Compound & Space group & System & Theory & Remark & Result \\
\hline
YCuGa & Imm2 & - & r2SCAN & - & density ρ 6.53 g cm⁻³; energy relative to competing phases -38 meV per atom; crystal binding energy relative to isolated atoms 4.20 eV atom⁻¹; N(E$_F$) 0.41 per eV per atom \\
SrMgZnN2 & P3m1 & - & DD-RSH-CAM with spin-orbit coupling & - & computed minimum direct energy gap less the fundamental gap with the dielectric-dependent range-separated hybrid DD-RSH-CAM 0.00 eV \\
KTiS2 & R-3m & - & r²SCAN+rVV10 & - & density ρ 3.04 g cm⁻³; energy relative to competing phases 20 meV per atom; crystal binding energy relative to isolated atoms 4.61 eV atom⁻¹; N(E$_F$) 0.28 per eV per atom \\
triclinic MnCuF$_6$ & P$\bar{1}$, no. 2 & - & PBE & - & density ρ 3.87 g cm⁻³; energy relative to competing phases -38 meV per atom; crystal binding energy relative to isolated atoms 3.82 eV atom⁻¹ \\
monoclinic Fe$_2$MgAg$_2$S$_5$ & Cm, no. 8 & transition: Néel & r²SCAN fit to orders & - & Weiss temperature θ from a fit to spin-configuration energies -1816 K; magnon bandwidth from energy mapping 167 meV; magnon speed from a fit to the energies of magnetic configurations 64.5 km/s \\
orthorhombic ZrCrNaF$_7$ & Cmcm, no. 63 & - & r²SCAN+U & the magnetic order is undecided & magnetic moment 0.0 μB/atom \\
tetragonal Al$_2$Ru & I4/mmm, no. 139 & - & PBEsol & - & ΔE$_f$ -0.7 eV atom⁻¹ \\
BaCo2Al6Si3 & P6/mmm & - & r2SCAN & - & ΔE$_f$ -0.3 eV atom⁻¹ \\